Computed values

| Compound | Case | Method | Remark | Mean I-Al ICOHP for added iodine bonded to 2 Al [eV] | Mean iodine–aluminum bond order (ICOBI) for added iodine bound to 2 Al |
|---|---|---|---|---|---|
| initially bare Al(100), after adsorbing 6.3 I per nm² | 1.27 nm² cell | r²SCAN+rVV10 | a rebuilt layer, which a real surface needn't reach; from a provisional projection | -3.19 | 0.53 |